With r2SCANh, we obtain for HgAlGaSe2Te2 in C2 (remark: doubtful: it includes the strain energy of another functional's geometry) an enthalpy of mixing ΔH$_{mix}$ from the C2 end members HgGa$_{2}$Se$_{2}$Te$_{2}$ and HgAl$_{2}$Se$_{2}$Te$_{2}$ of 2.029 meV atom⁻¹.